DFT results

wurtzite AlN (space group P63mc), Ca on Al's site, charge +1, spin 1, about Cs symmetry, nucleus: Ca with 5 N at 2.16 to 2.85 Å, part of the defect, 2.23 Å from the atom with the most spin by HSE06 (remark: the isotropic part lacks core polarization) → smallest-magnitude principal value of the ⁴³Ca hyperfine tensor -14.3 MHz, Ca-43 hyperfine principal value with the intermediate modulus -21.8 MHz, ⁴³Ca hyperfine tensor eigenvalue of largest absolute value -27.8 MHz
Ti2AlN (space group P6_3/mmc), vacancy-assisted Ca migration, replacing aluminum, with an aluminum-site vacancy as its partner by RPBE on r²SCAN geometries (remark: not checked against measurements) → binding energy of the solute–vacancy pair (positive values mean binding) 0.18 eV
Ge–Si bond cleavage in Ge(SiH3)3-SiH3 (a cluster model of SiGe) by aqueous F⁻ in the presence of NH4⁺, reactants plus 3 explicit H2O, preformed etchant complex conc. 1 M, direct non-adduct route by ωB97M-V/SMD//B3LYP-D4 (remark: this method missed its lab check) → G(reactant complex) − G(separated reactants) at 25 °C 30.6 kJ mol⁻¹, Gibbs energy of the first transition state relative to the separated reactants (Ge-F forms, Ge-O forms and Ge-Si breaks, 25 °C) 190.1 kJ/mol, Gibbs energy with respect to the infinitely separated reactants of the intermediate with the bond cleaved and a new group attached to the centre at 25 °C 181.6 kJ mol⁻¹, ΔG(separated reactants → TS2) at 25 °C (H transfer) 191.3 kJ mol⁻¹, Gibbs energy ΔG of the post-reactive complex relative to the reactants at infinite separation (25 °C) 69.3 kJ mol⁻¹
interstitial H in amorphous In-Si oxide (In:Si = 5:1), mean over sites by HISS (remark: a learned potential made the glass; not checked against measurements; only 6 of 18 sites gave a value; in r2SCAN it would probably ionise first at some sites; a larger cell would probably lower r2SCAN's barrier at some sites) → lowest Eb, metal-bound H → OH, single hop, charge -1 1.12 eV